Computed values

compound  symmetry  case  theory  remark  result
KH2N  Cm  -  DFT (PBEsol)  -  computed smallest direct gap 2.103 eV
MgSr2S3  No. 164  -  HSE06 hybrid DFT  -  computed smallest direct gap 4.101 eV
ordered Ta0.5Nb1.5Se  No. 99  -  r2SCAN+D3(BJ)  -  lattice constant a 3.379 Å; lattice constant c 9.818 Å; density 9.150 g/cm³; mean distance to the nearest neighbour 2.708 Å; shortest distance from Se to its first shell of neighbours 2.651 Å; longest distance from Se to its first shell of neighbours 2.822 Å
La5YO9  P3m1  -  r2SCAN meta-GGA  without LO-TO splitting  highest zone-center phonon frequency 546 cm⁻¹
KGaO2 (potassium metagallate)  No. 122  -  SevenNet-0 (machine-learned potential)  -  formation energy -1.88 eV per atom
Zr2N2O  No. 139  -  DFT-LDA  -  bulk modulus 164 GPa
YHBrI  P63mc  -  vdW-DF3-opt1  -  lowest optical phonon at the zone centre (negative if imaginary) 18.45 cm⁻¹
HfSiC2  P63mc  at 2.5 GPa  r2SCAN meta-GGA  -  volume 12.9 Å³ per atom
ZrPdTe4  P-3m1  -  DFT (PBEsol)  -  density of states within about 0.2 eV of the Fermi level 0.330 states/eV per atom; shear modulus (Hill average) 25.50 GPa; Young's modulus (Hill average) 63.87 GPa; elastic constant C11 96.14 GPa; elastic constant C12 31.42 GPa; elastic constant C13 22.69 GPa
Ga2C  No. 194  -  HSE06 hybrid DFT  doubtful  computed smallest direct gap 2.199 eV
Rb2ZnCl4  I4/mmm  -  DFT (PBEsol)  -  elastic Debye temperature 190.0 K
Mg2LaInSi  I4mm  -  r2SCAN meta-GGA  -  density of states within about 0.2 eV of the Fermi level 0.544 states/eV per atom; Drude plasma energy (mean over directions) 3.358 eV; Drude plasma energy (in the basal plane) 2.983 eV; Drude plasma energy (along c) 4.004 eV; resistivity times mean free path, ρλ (mean over directions) 18.65 10⁻¹⁶ Ω m²; resistivity times mean free path, ρλ (in the basal plane) 24.64 10⁻¹⁶ Ω m²
Cd5S3Se2  I-4m2  +2% uniaxial strain along [001], other dimensions held  DFT (PBEsol)  without LO-TO splitting  highest zone-center phonon frequency 274 cm⁻¹
Ti2YS  R3m  -  AM05  -  density of states within about 0.2 eV of the Fermi level 1.262 states/eV per atom; mean Fermi velocity 1.674 10⁵ m/s
SrCaIr4Ge4  Cmmm  -  HSE06 hybrid DFT  -  lowest optical phonon at the zone centre (negative if imaginary) 81.32 cm⁻¹
CuKCl2  No. 166  +2% biaxial strain in the (0001) plane  DFT (PBEsol)  -  static dielectric constant 3.6
CaCsP  No. 129  +0.5% biaxial strain in the (001) plane  optB88-vdW  -  volume 34.5 Å³ per atom
TlK2CsCl4  No. 10  +1.6% biaxial strain in the (001) plane  r2SCAN meta-GGA  -  volume 34.9 Å³ per atom
FeIr3Rh  Cm  -  PET-OMat-S (machine-learned potential)  not the ground state  transverse speed of sound in a polycrystal 3.218 km/s; elastic Debye temperature 440.7 K
ZnNi2Au  No. 119  -  WC  -  density of states within about 0.2 eV of the Fermi level 1.025 states/eV per atom; mean Fermi velocity 2.453 10⁵ m/s
Ga2Cu2TeS3  No. 5  -  r2SCAN+rVV10+SOC  -  energy of mixing from CuGaS2 and CuGaTe2 in the I-42d structure 40.49 meV/atom
SeO2 (selenious anhydride)  No. 26  -  PET-OMAD-S+D3(BJ) (machine-learned potential)  without LO-TO splitting  highest zone-center phonon frequency 889 cm⁻¹
In3MgBa  No. 119  +1% biaxial strain in the (001) plane, other dimensions held  DFT (PBEsol)  without LO-TO splitting  highest zone-center phonon frequency 191 cm⁻¹
Au2BaP4  No. 71  on the lattice of BaNi2P4  r2SCAN+SOC  -  density of states within about 0.2 eV of the Fermi level 0.321 states/eV per atom